Calculated properties

Hg4BeSe5 (I-4) / r²SCAN+rVV10 / ρ: 7.70 g/cm³ / decomposition energy (negative if stable): 35 meV per atom / E_coh: 2.38 eV/atom
BeCdGe2P4 (I-4, No. 82) / r2SCAN meta-GGA / ρ: 4.08 g/cm³ / decomposition energy (negative if stable): 44 meV per atom / E_coh: 3.48 eV/atom
Ni8Ir2Ge (C2/m, No. 12) / r2SCAN meta-GGA / ρ: 12.19 g/cm³ / decomposition energy (negative if stable): 40 meV per atom / E_coh: 5.09 eV/atom / total density of states (TDOS) at EF: 1.09 per eV per atom
Ca2Pd5Bi3 (Cmc2_1, No. 36) / r²SCAN+rVV10 / ρ: 9.69 g/cm³ / decomposition energy (negative if stable): 37 meV per atom / E_coh: 3.97 eV/atom / total density of states (TDOS) at EF: 0.39 per eV per atom
Hf6CoBi2 (P-62m, No. 189) / r²SCAN+rVV10 / ρ: 13.61 g/cm³ / decomposition energy (negative if stable): -30 meV per atom / E_coh: 5.87 eV/atom / total density of states (TDOS) at EF: 0.54 per eV per atom
CdIn4As4Se (R3m) / r²SCAN+rVV10 / ρ: 5.60 g/cm³ / decomposition energy (negative if stable): 8 meV per atom / E_coh: 3.11 eV/atom
AlB2-type CaB2 / r2SCAN meta-GGA / ρ: 2.80 g/cm³ / E_coh: 5.03 eV/atom / total density of states (TDOS) at EF: 0.294 per eV per atom
Ag2CdSiTe4 (I-4, No. 82) / r2SCAN meta-GGA / ρ: 5.69 g/cm³ / decomposition energy (negative if stable): -2 meV per atom / E_coh: 2.80 eV/atom